DFT results

chalcopyrite BeGeN₂; AFQMC; E_coh 5.090 eV per atom
LaCo in Cmcm; MACE-MPA-0 (machine-learned potential); mean atomic volume 22 Å³/atom
Mo₃V₄Zr in P4/mmm; TM; electronic DOS in a window of about ±0.2 eV centered on the Fermi energy 1.270 states/eV per atom
Hg₄SSeTe₂ in I4̄2m, -1.2% uniaxial strain along [110]; PBEsol; strain energy 0.566 meV per atom; axial stress under uniaxial loading (tensile positive) -0.498 GPa
YAsO₂S in P3m1; PBEsol; hole eff. mass (directional harmonic avg.) 0.753 m₀
GaAu₂Sr in R3̄m; HSE06 (remark: without LO-TO splitting); maximum zone-center phonon frequency (no LO-TO splitting) 165 cm⁻¹
full-Heusler FeCo₂Si, +2.25% biaxial strain in the (001) plane, other dimensions held; r2SCAN; lowest ω_opt(Γ) (< 0 if imaginary) 238.6 cm⁻¹
rhombohedral MoS₂, -2.4% biaxial strain in the (0001) plane; B1WC; calculated direct gap Eg,dir 2.811 eV
BeZnCd2SeTe3 in Amm2; PBEsol (remark: doubtful); orientationally averaged electronic relative permittivity εr,∞ 8.444; isotropically averaged refractive index n(λ → ∞) 2.906
Ge-III; HSE06; calculated E_gap 0.9 eV
CsRb3TeHI in Imm2; r2SCAN; formation energy -1.1 eV per atom
Zn₂K₃CsSe₄ in Cm; EV93 (remark: doubtful); hole eff. mass (directional harmonic avg.) 1.824 m₀
LiICl₂ in P6₃/mmc; optB88-vdW; lowest ω_opt(Γ) (< 0 if imaginary) -29.65 cm⁻¹
IrPbRbH₆ in P3m1, on the lattice of KPbIrH6; HSE06; calculated direct gap Eg,dir 3.245 eV
In₂YTe₂S₂ in Cm; HSE06; formation energy -0.9 eV per atom
TaTiK₂O₆ in Fm3̄m; MS2; mean atomic volume 12 Å³/atom
SrCa3S4 in P4/mmm; r2SCAN (remark: doubtful); electron effective mass 0.42 m₀
ZnPtRuZr in Pmmm; PBEsol; electronic DOS in a window of about ±0.2 eV centered on the Fermi energy 0.176 states/eV per atom; Fermi-surface average of vF 5.607 10⁵ m/s; Hill shear modulus 79.14 GPa; Hill-averaged Young's modulus 210.0 GPa; unscreened plasma energy averaged over polarisation directions 3.423 eV; direction-averaged ρλ 28.51 10⁻¹⁶ Ω m²
In2B3Sb5 in R3m; r2SCAN; mass density 5.935 g/cc; ⟨dNN⟩ 2.395 Å; unit cell dimension a 3.557 Å; lattice parameter c 66.71 Å; B-site bond length averaged over the 4 nearest neighbours 2.232 Å
TiAgCuFr₂S₄ in C222; r2SCAN; lowest ω_opt(Γ) (< 0 if imaginary) 21.32 cm⁻¹; orientationally averaged electronic relative permittivity εr,∞ 4.884; isotropically averaged refractive index n(λ → ∞) 2.210
RuLaBa₂O₆ in P1̄; HSE06 (remark: not the ground state); unit cell dimension a 6.004 Å; unit-cell parameter b 6.008 Å; lattice parameter c 6.040 Å; mass density 6.533 g/cc; ⟨dNN⟩ 2.148 Å; minimum first-shell coordination distance d_min of Ba 2.748 Å
CuAg₂AsS₄ in I4̄; PBEsol (remark: doubtful: the gap is so narrow that the bands may be inverted); electron effective mass 0.05 m₀
GaAlLi₂I₈ in C2, +1.5% uniaxial strain along [001], other dimensions held; DD-PBE0; calculated direct gap Eg,dir 4.933 eV
GdSnAl3 in I4mm; HSE03; lowest ω_opt(Γ) (< 0 if imaginary) 70.20 cm⁻¹